According to DFT (PBEsol), MgCdSeTe (010) (No. 9) (13.2 Å film) has a computed bandgap of 1.8 eV. At the HSE06 hybrid DFT level, RuCrP2 (110) (No. 26) (8.1 Å film) shows a computed bandgap of 0.0 eV. According to DFT-LDA, In3GaTeSeS2 (No. 6) has a computed bandgap of 0.6 eV. At the DFT (PBEsol) level, MnPd4Cu4 (No. 139) shows a computed bandgap of 0.0 eV.